Simulation summary

wurtzite AlN [P63mc], B on Al's site next to Y on Al's site, charge -1, spin 1/2, about Cs symmetry, nucleus: N with 4 Al at 1.85 to 1.89 Å, 2.98 Å from the atom with the most spin
functional: hybrid DFT (HSE06)
isotropic ¹⁴N hyperfine coupling a: 20.1 MHz
axial ¹⁴N hyperfine coupling b (A∥ = a + 2b): 1.87 MHz
quadrupole coupling eQVzz/h of ¹⁴N: -0.28 MHz
field-gradient asymmetry η: 0.74
net spin on the atom (in its Voronoi cell): 0.047 electrons
net s spin on the atom (in its PAW sphere): 0.007 electrons